DFT results

TaWSSe3 (space group P3m1) was studied in DFT-PBE, where its N(E) within ~0.2 eV of E_F equals 0.436 states/eV per atom.
Within PBE0@PBE, cubic spinel CdIn2O4 is found to have a calculated bandgap of 3.0 eV.
Within DFT-PBE, a sheet of ordered W0.5Mo0.5Se2 (+1.6% in-plane biaxial strain) is found to have a mean NN distance of 2.554 Å, a thickness between the outermost atoms of 3.312 Å, a minimum first-shell coordination distance d_min of Mo of 2.554 Å and a maximum distance from Mo to its first-shell neighbors of 2.560 Å.
ordered YSc0.5In0.5N2 (space group R3m) (biaxially strained by -3.6% in the (0001) plane, cell otherwise fixed) was studied in DFT-PBE, where its hole conductivity effective mass (directional harmonic mean) equals 0.425 m_0, its E(ε) − E(0) equals 50.57 meV per atom and its mean in-plane stress σ_∥ (positive = tensile) equals -17.84 GPa.
CrLuO3 (space group R-3c) was studied in DFT-PBE (remark: doubtful), where its hole conductivity effective mass (directional harmonic mean) equals 7.321 m_0.
Hf8O13 (space group R-3) (+0.8% biaxial strain in the (10-10) plane) was studied in PET-MAD-S 1.6+D3(BJ) (machine-learned potential), where its atomic volume equals 14 A^3/atom.
ordered Hf0.5Ti0.5Se2 (space group P-4m2) was studied in DFT-PBE, where its atomic volume equals 23 A^3/atom.
Within DFT-PBEsol, RbLuTi2O6 (space group Amm2) (remark: doubtful: it includes the strain energy of another functional's geometry) is found to have an E_f of -3.0 eV atom⁻¹.
Within r2SCAN+D4, thortveitite-type In2O7Si2 (+2% (001) biaxial strain) is found to have a calculated minimum vertical band gap of 3.388 eV.
Within DFT-PBE, CoFePt (space group I4mm) is found to have an E_f of -0.1 eV atom⁻¹.
Within SevenNet-0 (machine-learned potential), N6Nb5Ta (space group Imm2) is found to have a minimum optical phonon frequency ω_min at the Γ point (imaginary modes negative) of 112.2 1/cm.
Within DFT-PBEsol, AlB3N4 (space group Imm2) is found to have a calculated minimum vertical band gap of 2.668 eV.
Within DFT-r2SCAN, Co2CuNi (space group Imm2) (shear strain of +2.4% between the [100] and [010] directions) is found to have a N(E) within ~0.2 eV of E_F of 0.838 states/eV per atom, a ⟨v_F⟩ of 3.269 10⁵ m/s, a spin polarization near the Fermi level of -67.56 % and a largest atomic spin magnetic moment of 1.894 μ_B.
WC-type MoP was studied in LDA (VWN), where its N(E) within ~0.2 eV of E_F equals 0.379 states/eV per atom and its ⟨v_F⟩ equals 6.373 10⁵ m/s.
SnF2Br2 (space group Cmmm) (-1.2% biaxial strain in the (010) plane) was studied in r2SCAN+D3(BJ), where its atomic volume equals 27 A^3/atom.
Within GFN1-xTB (tight binding), a sheet of C (in-plane uniaxial ε = +2%, ⊥ shortest lattice translation, other dimensions kept constant) (remark: without LO-TO splitting) is found to have a highest phonon wavenumber at q = 0 (without LO–TO splitting) of 1448 1/cm.
Within MACE-MPA-0 (machine-learned potential), AlCo4Ti (space group F-43m) is found to have a compression modulus of 193 GPa.
Within PET-OMat-S (machine-learned potential), O5SbTa (space group I4mm) (remark: without LO-TO splitting) is found to have a highest phonon wavenumber at q = 0 (without LO–TO splitting) of 986 1/cm.
Within DFT-PBEsol, ordered NiZnSb0.5As0.5 (space group P4mm) (uniaxially strained by -1% along [001]) is found to have a length of lattice vector a of 3.581 Å, a cell parameter along the c axis of 6.800 Å, a mass density of 8.469 g/cm³, a mean NN distance of 2.522 Å, a minimum first-shell coordination distance d_min of As of 2.536 Å and a maximum distance from As to its first-shell neighbors of 2.607 Å.
Within DFT-PBEsol, Ca2HfO6Sn (space group Fm-3m) (fixed Sr2HfSnO6 cell) (remark: doubtful) is found to have a hole conductivity effective mass (directional harmonic mean) of 1.201 m_0.
Within DFT (LDA), tetrataenite (FeNi) (relaxed from P4/mmm) is found to have an E_f of 0.0 eV atom⁻¹.
Heusler Co2MnSi (space group Fm-3m) (pressurized to 2.5 GPa) was studied in WC, where its N(E) within ~0.2 eV of E_F equals 0.300 states/eV per atom, its ⟨v_F⟩ equals 5.183 10⁵ m/s, its spin polarization near the Fermi level equals 97.82 % and its largest atomic spin magnetic moment equals 2.849 μ_B. As measured, Co2MnSi (Heusler, Fm-3m) at ambient pressure has an ordered moment of 3.57 μB (for Mn).
W2S3Se (space group P3m1) was studied in DFT-PBE, where its calculated bandgap equals 0.8 eV.
Within GFN1-xTB (tight binding), ordered Ge0.125Si0.875C (space group P3m1) is found to have a calculated bandgap of 2.5 eV.
Within DFT-PBEsol, Ni3Sn2Bi2 (space group Cm) (-2% biaxial strain in the (010) plane) is found to have a maximum distance from Bi to its first-shell neighbors of 2.757 Å and a strain along the (010) plane normal of 1.963 %.
Si3Ta2V3 (space group Ibam) was studied in DFT-PBE, where its largest atomic spin magnetic moment equals 0.000 μ_B.
Within DFT-PBE, AsBInP (space group R3m) (pressurized to 5 GPa) is found to have an atomic volume of 17 A^3/atom.
A sheet of NbReS6W (+1.2% in-plane biaxial strain) was studied in DFT (LDA), where its electron affinity (EA) equals 4.7 eV.
F3P3Pb2Ti2 (space group Pmmm) (-4.5% (001) biaxial strain) was studied in DFT-PBE, where its N(E) within ~0.2 eV of E_F equals 0.321 states/eV per atom.
AuPtTi2 (space group P4/mmm) was studied in DFT-PBEsol, where its atomic volume equals 16 A^3/atom.
ZrSnS4 (space group P3m1) (+3% shear strain between [1-100] and [0001]) was studied in PET-OMat-S+D3(BJ) (machine-learned potential), where its E(ε) − E(0) equals 0.483 meV per atom and its shear stress τ equals 0.236 GPa.
Within PBE+U, Co2Nb2O9Sr (space group Cmc2_1) is found to have a largest atomic spin magnetic moment of 2.910 μ_B.